* IrCuGa [P-6m2]: r²SCAN width of the hyperbolic region 0.00 eV, mean interband ε″ (800–2500 nm) 29
* orthorhombic Zn4Ag2Ti [No. 65]: r²SCAN width of the hyperbolic region 0.00 eV, mean interband ε″ (800–2500 nm) 39
* LaPd2ZnAl [I-4m2]: r²SCAN width of the hyperbolic region 0.00 eV, mean interband ε″ (800–2500 nm) 42
* SrNi2Ir [R-3m]: r²SCAN width of the hyperbolic region 0.00 eV, mean interband ε″ (800–2500 nm) 28
* hexagonal Cu2LaSi [No. 194]: r²SCAN width of the hyperbolic region 0.00 eV, mean interband ε″ (800–2500 nm) 26
* tetragonal Pd4MgCa2As3 [No. 115]: r²SCAN width of the hyperbolic region 0.00 eV, mean interband ε″ (800–2500 nm) 31
* orthorhombic Zn2Ag10La [No. 69]: r²SCAN width of the hyperbolic region 0.00 eV, mean interband ε″ (800–2500 nm) 58
* orthorhombic AlZnSr2 [No. 38]: r²SCAN width of the hyperbolic region 0.33 eV, mean interband ε″ (800–2500 nm) 19
* orthorhombic Al2Zn10La [No. 69]: r²SCAN width of the hyperbolic region 0.00 eV, mean interband ε″ (800–2500 nm) 55
* tetragonal Sn4Au3PtCa2 [No. 115]: r²SCAN width of the hyperbolic region 0.00 eV, mean interband ε″ (800–2500 nm) 29
* YTi2Pd9 [P4/mmm]: r²SCAN width of the hyperbolic region 0.00 eV, mean interband ε″ (800–2500 nm) 20
* monoclinic Al2PdSr2 [No. 15]: r²SCAN width of the hyperbolic region 0.00 eV, mean interband ε″ (800–2500 nm) 31
* Hf2MoB2 [P4/mbm]: r²SCAN width of the hyperbolic region 0.00 eV, mean interband ε″ (800–2500 nm) 31
* Sr2Ni4AlGe3 [P-4m2]: r²SCAN width of the hyperbolic region 0.00 eV, mean interband ε″ (800–2500 nm) 33
* monoclinic Al7Ir4La3 [No. 12]: r²SCAN width of the hyperbolic region 0.00 eV, mean interband ε″ (800–2500 nm) 46
* tetragonal Ga2AuIrCa [No. 129]: r²SCAN width of the hyperbolic region 0.00 eV, mean interband ε″ (800–2500 nm) 48
* monoclinic Ga3Pt2Ca2Ge [No. 8]: r²SCAN width of the hyperbolic region 0.00 eV, mean interband ε″ (800–2500 nm) 28
* orthorhombic GaZnCu2Ca [No. 44]: r²SCAN width of the hyperbolic region 0.00 eV, mean interband ε″ (800–2500 nm) 40
* tetragonal AgNiLa2 [No. 123]: r²SCAN width of the hyperbolic region 0.00 eV, mean interband ε″ (800–2500 nm) 18
* orthorhombic Sn2Ag5Sr [No. 71]: r²SCAN width of the hyperbolic region 0.00 eV, mean interband ε″ (800–2500 nm) 28
* YRhSi2 [Cmcm]: r²SCAN width of the hyperbolic region 0.00 eV, mean interband ε″ (800–2500 nm) 24
* tetragonal Ag4Y5Ca [No. 123]: r²SCAN width of the hyperbolic region 0.00 eV, mean interband ε″ (800–2500 nm) 33
* ScMoAl [Amm2]: r²SCAN width of the hyperbolic region 0.00 eV, mean interband ε″ (800–2500 nm) 45
* monoclinic Zr6C3O2 [No. 12]: r²SCAN width of the hyperbolic region 0.00 eV, mean interband ε″ (800–2500 nm) 41
* monoclinic Al8Cu2Co [No. 12]: r²SCAN width of the hyperbolic region 0.00 eV, mean interband ε″ (800–2500 nm) 62
* tetragonal PdRuLaGe2 [No. 119]: r²SCAN width of the hyperbolic region 0.00 eV, mean interband ε″ (800–2500 nm) 25
* SrCa2Pd2 [C2/c]: r²SCAN width of the hyperbolic region 0.00 eV, mean interband ε″ (800–2500 nm) 30
* orthorhombic IrCa2Si [No. 38]: r²SCAN width of the hyperbolic region 0.47 eV, mean interband ε″ (800–2500 nm) 18
* hexagonal Ir3RuLa2 [No. 194]: r²SCAN width of the hyperbolic region 0.00 eV, mean interband ε″ (800–2500 nm) 54
* hexagonal Sc4SbN2S [No. 187]: r²SCAN width of the hyperbolic region 0.37 eV, mean interband ε″ (800–2500 nm) 30
* orthorhombic CuScY2 [No. 62]: r²SCAN width of the hyperbolic region 0.00 eV, mean interband ε″ (800–2500 nm) 37
* monoclinic Pd3Mg9Y [No. 12]: r²SCAN width of the hyperbolic region 0.00 eV, mean interband ε″ (800–2500 nm) 52